compound; symmetry; theory; result
CSi3O8; No. 65; PBE; "lowest zone-centre optic mode frequency (negative when imaginary) -651.7 cm-1; orientationally averaged electronic relative permittivity εr,∞ 4.336"
ordered Rb0.5Li0.5NbO3; No. 155; PBEsol; atomic volume 12.3 Å3/atom
NbMoN2; P3m1; PBEsol; atomic volume 12.3 Å3/atom
Nb8Ni2GaSi; P422; PET-OMat-S (machine-learned potential); "single-crystal elastic constant C44 88.70 GPa; νH 0.305; polycrystalline longitudinal sound velocity 5.916 km/s; transverse acoustic velocity vT in polycrystalline form 3.134 km/s; Debye temperature derived from elastic moduli 410.2 K"